{"formula": "SrCa3Rh", "sg": "Pm-3m", "xc": "BEEF-vdW", "remark": "without LO-TO splitting", "highest optical phonon frequency at Γ [cm⁻¹]": 182}
{"formula": "HfPd", "sg": "Cmcm", "xc": "BEEF-vdW", "remark": "without LO-TO splitting", "highest optical phonon frequency at Γ [cm⁻¹]": 169}